DFT results

Within B3LYP-D4/C-PCM with no outer waters, [Cd(C₂H₈N₂)(OH)(H₂O)₂]+ (solvent: water) (distorted trigonal bipyramidal, singlet, ligand bound by 2 amine N; ligand, in any protonation state: ethylenediamine) is found to have a shortest bond length from Cd to the ligand's amine N of 2.308 Å, a longest bond length from Cd to the ligand's amine N of 2.360 Å, a bond length from Cd to hydroxide of 2.127 Å, a shortest bond length from Cd to water of 2.403 Å and a longest bond length from Cd to water of 2.492 Å.